Relaxed structures from a DFT study of one impact of a neutral 25 eV He atom on initially bare Si(100), with buckled dimers (p(2×2)), after adding 13.5 F per nm²; incident along the normal, on a line that passes 0.72 Å from F 1.0 Å above the top and 1.81 Å from Si 0.2 Å below the top

They can include metastable forms, forms that only their symmetry keeps from distorting, and reference structures, such as a clean host or a free molecule. Many lattices were held, and may come from another functional. Learned potentials proposed many of the starting structures, and made any amorphous part.

A slab after an impact (32 F, 32 H and 112 Si atoms), relaxed in r2SCAN with the first 64 atoms held:
176
Lattice="10.8715 10.8715 0 -10.8715 10.8715 0 0 0 24.9" pbc="T T F"
H -1.903 3.509 2
H 3.515 3.532 2.007
H -0.791 4.621 2
H 4.622 4.638 2.007
H -4.622 6.233 2.007
H 0.791 6.251 2
H -3.515 7.339 2.007
H 1.903 7.362 2
H -7.338 8.945 2
H 3.533 8.945 2
H -1.92 8.968 2.007
H 8.951 8.968 2.007
H -6.227 10.056 2
H -0.814 10.074 2.007
H 4.644 10.056 2
H 10.057 10.074 2.007
H -10.057 11.669 2.007
H -4.644 11.687 2
H 0.814 11.669 2.007
H 6.227 11.687 2
H -8.951 12.775 2.007
H -3.533 12.798 2
H 1.92 12.775 2.007
H 7.338 12.798 2
H -1.903 14.381 2
H 3.515 14.404 2.007
H -0.791 15.492 2
H 4.621 15.51 2.007
H -4.622 17.105 2.007
H 0.791 17.123 2
H -3.515 18.211 2.007
H 1.903 18.234 2
Si 0 0 2.928
Si -2.718 2.718 2.928
Si 2.718 2.718 2.928
Si -5.436 5.436 2.928
Si 0 5.436 2.928
Si 5.436 5.436 2.928
Si -8.154 8.154 2.928
Si -2.718 8.154 2.928
Si 2.718 8.154 2.928
Si 8.154 8.154 2.928
Si -5.436 10.872 2.928
Si 0 10.872 2.928
Si 5.436 10.872 2.928
Si -2.718 13.589 2.928
Si 2.718 13.589 2.928
Si 0 16.307 2.928
Si -1.359 1.359 4.287
Si -4.077 4.077 4.287
Si 1.359 4.077 4.287
Si -6.795 6.795 4.287
Si -1.359 6.795 4.287
Si 4.077 6.795 4.287
Si -9.513 9.513 4.287
Si -4.077 9.513 4.287
Si 1.359 9.513 4.287
Si 6.795 9.513 4.287
Si -6.795 12.231 4.287
Si -1.359 12.231 4.287
Si 4.077 12.231 4.287
Si -4.077 14.948 4.287
Si 1.359 14.948 4.287
Si -1.359 17.666 4.287
Si -0.014 2.734 5.637
Si 2.719 5.444 5.624
Si 0.011 8.149 5.553
Si -2.715 10.872 5.63
Si 8.147 10.879 5.632
Si -5.421 13.573 5.58
Si -0.011 13.599 5.644
Si 5.446 13.576 5.589
Si 2.716 16.315 5.636
Si 0.015 19.019 5.562
Si -2.724 5.436 5.698
Si -5.454 8.156 5.66
Si 5.417 8.156 5.663
Si -8.143 10.868 5.7
Si 2.729 10.871 5.699
Si -2.72 16.306 5.699
Si 1.333 6.839 6.92
Si -1.309 9.482 6.888
Si -6.75 14.934 6.898
Si 4.103 14.922 6.922
Si 1.335 17.709 6.948
Si -1.317 20.359 6.881
Si 1.342 1.408 7.003
Si -4.111 6.815 7.048
Si 6.766 6.816 7.047
Si -4.093 12.243 6.96
Si 6.771 12.25 6.978
Si 1.338 12.264 7.022
Si -1.336 4.063 7.067
Si -6.786 9.47 7.103
Si 4.088 9.485 7.101
Si -1.334 14.929 7.069
Si 2.771 2.773 8.287
Si 0.083 5.472 8.34
Si -2.629 8.169 8.282
Si -0.015 10.828 8.297
Si 10.839 10.859 8.265
Si 2.755 13.624 8.325
Si -5.462 16.238 8.348
Si -2.641 19.057 8.285
Si 2.633 8.108 8.399
Si -5.347 10.851 8.389
Si 5.507 10.869 8.419
Si -2.73 13.529 8.38
Si 8.129 13.556 8.395
Si 0.069 16.34 8.357
Si 5.379 16.26 8.357
Si 2.635 18.984 8.439
Si 1.898 4.577 9.549
Si -3.463 9.972 9.539
Si -1.777 11.723 9.548
Si 3.601 6.288 9.56
Si 7.403 9.99 9.553
Si 9.092 11.745 9.553
Si -6.794 12.203 9.606
Si 1.882 15.427 9.577
Si 3.585 17.152 9.626
Si -1.296 6.812 9.695
Si 4.056 12.207 9.674
Si -4.094 14.872 9.739
Si 6.755 14.92 9.736
Si -1.326 17.687 9.699
Si 1.2 20.385 9.732
Si 1.213 9.466 9.762
F 1.317 1.607 10.692
Si -8.522 11.23 10.818
Si -3.009 5.766 10.869
F 6.695 6.899 10.886
F -4.059 7.003 10.866
Si 2.412 11.1 10.912
Si -3.037 16.612 10.867
Si 5.305 13.616 11.027
Si -5.653 13.654 10.995
Si -0.517 19.423 11.05
Si -0.533 8.536 11.1
F 1.332 12.292 11.057
F -0.528 14.196 11.138
F -0.548 3.499 11.254
F 4.647 8.65 11.46
F -6.659 14.782 11.547
Si 0.862 4.178 11.585
Si 0.763 15.044 11.577
Si 3.982 7.214 11.654
Si -2.632 9.635 11.698
Si 8.263 9.636 11.696
Si 9.244 11.7 11.94
Si -1.769 11.754 11.935
F 4.361 14.617 11.859
Si 3.907 17.685 11.89
F -6.986 8.396 12.047
F 6.057 12.679 12.077
F 0.136 16.418 12.066
F 0.453 5.553 12.258
F 2.551 7.507 12.269
F -5.186 12.819 12.266
F -2.695 5.441 12.392
F 2.849 10.725 12.393
F -8.198 11.074 12.363
F -2.717 16.303 12.392
F -2.63 12.985 12.458
F 0.154 19.103 12.473
F -0.195 0.678 12.636
F -0.016 8.172 12.575
F 1.594 3.326 12.687
F -5.706 6.265 12.667
F 4.779 6.403 12.745
F 8.564 12.928 12.674
F 2.657 17.117 12.678
F 7.634 8.719 12.849
F -0.463 11.768 12.844
F 1.417 14.359 12.831
F -3.262 8.716 12.85
